When triclinic VCd16Sn15As24P8 in P1, No. 1 is calculated with r²SCAN+rVV10 (remark: the magnetic order is undecided), the magnetic moment is 0.02 μB/atom.
When monoclinic Pr5UN6 in C2/m, No. 12 is calculated with r²SCAN+rVV10 (remark: 4f moments left out), the magnetic moment is 0.07 μB/atom.
When tetragonal Mg4Cd8Zn3BeTe16 in I-4, No. 82 is calculated with HSEsol, the magnetic moment is 0.00 μB/atom.
We ran rev-vdW-DF2 on TbAgSe2 in I41md (remark: 4f moments left out) and found that its magnetic moment is 0.00 μB/atom.
We ran r²SCAN on Gd2Ru3Al in P63/mmc and found that its magnetic moment is 2.04 μB/atom.
When hexagonal YGaGe in P6_3/mmc, No. 194 is calculated with r²SCAN, the magnetic moment is 0.00 μB/atom.
We ran r²SCAN on orthorhombic MgAl2S4 in Pnma, No. 62 and found that its magnetic moment is 0.00 μB/atom.
We ran r²SCAN+rVV10 on trigonal Ni2CrTe3 in P3m1, No. 156 (remark: the magnetic order is undecided) and found that its magnetic moment is 0.00 μB/atom.
When tetragonal AgCd2AlO4 in I-42m, No. 121 is calculated with r²SCANh, the magnetic moment is 0.00 μB/atom.
We ran HSE on tetragonal RaPbCl2F2 in P4mm, No. 99 and found that its magnetic moment is 0.00 μB/atom.
We ran r²SCAN+rVV10 on triclinic AgIn8As7S32 in P1, No. 1 (remark: the magnetic order is undecided) and found that its magnetic moment is 0.04 μB/atom.
When BaYCuSe3 in Cmcm is calculated with r²SCAN, the magnetic moment is 0.00 μB/atom.